First-principles data

| Compound | Space group | System | Theory | Remark | Net spin on the atom (in its Voronoi cell) [electrons] |
|---|---|---|---|---|---|
| monoclinic hafnia | P2_1/c | Nb_Hf–O_i, charge 0, spin 1/2, about C1 symmetry, nucleus: Hf with 8 O at 2.04 to 2.36 Å, 2.18 Å from the atom with the most spin | r²SCAN on HSE06 geometries | this charge is never the stable one | -0.012 |
| 4H-SiC | P63mc | Hg on Si's site, 4H polytype, charge +1, spin 3/2, on the hexagonal site of Si, about C3v symmetry, nucleus: Si with 4 C at 1.86 to 1.88 Å, 1.86 Å from the atom with the most spin, mean of 3 alike, the higher in isotropic coupling's size of 2 such | r²SCAN on HSE06 geometries | - | 0.007 |